Calculated properties

compound  space group  system  functional  remark  result
low-density amorphous InGaZnO4 (4.75 g/cm³)  -  Ga atom (with a share of the trapped electrons; neighbours O at 1.77, 1.83 and 1.84 Å; nearest metal Zn at 2.75 Å; 1.71 Å from the defect) at an O vacancy (charge 0; the missing O was bonded to 1 In, 1 Ga and 1 Zn; nearest metals In at 1.6 Å, Ga at 1.7 Å, Zn at 1.8 Å, In at 3.7 Å and Zn at 4.0 Å)  DFT-r2SCAN  not checked against measurements; a learned potential made the glass; with the core hole its sign may differ  ΔEB(Ga 1s, initial state) with respect to the pristine-film Ga average 0.18 eV; Ga 1s BE shift (initial state only, same atom, defective minus pristine) 0.54 eV
Ge-Ge bond cleavage by HCl in the germanium cluster model Ge(GeH3)(OH)2-GeH3 in water  -  3 extra explicit H2O, [preassociated etchant] = 1 M, direct route, no adduct  PBE0-D3(BJ)/SMD//B3LYP-D4  this method missed its lab check; the change with temperature is unreliable; ωB97M-V's barriers for Ge and SiGe are far above those from measured etch rates  log₁₀(k_TST/s⁻¹) per bond (80 °C, [preassociated etchant] = 1 M) -6.8
an O vacancy with added S near the interface of SiO2 on Si3N4  -  0.2 Å into the amorphous Si3N4 from interface 1  DFT-HSE06  one site in one model; shallow levels aren't counted  Fermi-level-independent charge state in the band gap of amorphous Si3N4 0.00 e
clean W(110)  -  reaction Hf(NMe2)4 → C8H23HfN4* + H* (by C-H scission; Hf(NMe2)4 = tetrakis(dimethylamido)hafnium) at a full inhibitor layer of C6H6 (bound by C6H6 → C6H5* + ½ H2; 2.7 per nm²), lateral cell area 1.48 nm², under 10 Pa of gas  transition-state theory on optB88-vdW//r2SCAN+rVV10  not checked against measurements; a product has no bond to the surface, and might desorb; with estimated vibrations  log10(k_−1/s⁻¹) for the reverse step at 250 °C 8.8
o-hafnium dioxide  No. 29  Hf-site Si (Si(Hf)), charge-state-specific ground-state geometry  DD-r2SCAN  not checked against measurements  (0/+) thermodynamic transition level above the valence band edge 1.40 eV; dε(+1/0)/dP, referenced to the VBM -5 meV/GPa; d[EC − ε(+1/0)]/dP 16 meV/GPa
gas-phase reaction SEt2 → SHEt + C2H4  -  -  transition-state theory on PBE0-D3(BJ)  not checked against measurements  lg(k∞/s⁻¹) at T = 200 °C -16.1; lg(k∞/s⁻¹) at T = 300 °C -10.8; lg(k∞/s⁻¹) at T = 400 °C -7.1
the gas-phase dissociation Ti(NHMe)(OMe)3⁺ → Ti(NHMe)(OMe)2 + OCH3⁺ (rearranged)  -  -  ωB97M-V//ωB97X-D3(BJ)  not checked against measurements  dissociation energy D_0 3.59 eV
gas-phase ion-pair formation e⁻ + SnEtCl3 → SnCl3⁻ + C2H5⁺ + e⁻  -  -  PBE0-D3(BJ)//ωB97X-D3(BJ)  not checked against measurements  reaction threshold energy from thermochemistry at 0 K 6.83 eV